DFT results

compound	system	functional	remark	result
near-interfacial F_i defect in an a-Al<sub>2</sub>O<sub>3</sub>/a-InGaZn<sub>4</sub>O<sub>7</sub> stack	distance to interface 1 = 5.3 Å, in a-Al<sub>2</sub>O<sub>3</sub>, CN(Al) = 2 at q = +1, CN(Al) = 1 at q = -1	HISS	one site in one model; a metastable level in HSE06; includes a wider rearrangement of the stack; its depth differs with its charge; the same calculation in HSE06 missed its lab check	(0/-1) charge transition level above the a-InGaZn<sub>4</sub>O<sub>7</sub> VBM 1.44 eV
near-interfacial O_i defect in an a-HfO<sub>2</sub>/a-InGaZn<sub>4</sub>O<sub>7</sub> stack	interface 2, depth 0.1 Å (a-InGaZn<sub>4</sub>O<sub>7</sub>), coordinated by 2 O at charge +2 and by 1 Ga, 1 Hf, 1 Zn at charge -2	HISS	one site in one model; the glass itself may hold the carrier; the same calculation in HSE06 missed its lab check	(+2/+1) charge transition level above the a-InGaZn<sub>4</sub>O<sub>7</sub> VBM 0.83 eV